{"formula": "Li₅HBr₃F", "sg": "Cm, No. 8", "xc": "r2SCAN", "average distance from the Li site to the atoms in its nearest-neighbour shell [Å]": 2.480}
{"formula": "Fr2Li3Cl5", "sg": "C2/m", "xc": "HSE06", "average distance from the Li site to the atoms in its nearest-neighbour shell [Å]": 2.617}
{"formula": "Li₄H₂O₂BrCl", "sg": "Pm, No. 6", "xc": "r2SCAN", "average distance from the Li site to the atoms in its nearest-neighbour shell [Å]": 2.272}
{"formula": "lithium metagermanate", "sg": "Cc, No. 9", "xc": "r2SCAN", "average distance from the Li site to the atoms in its nearest-neighbour shell [Å]": 1.923}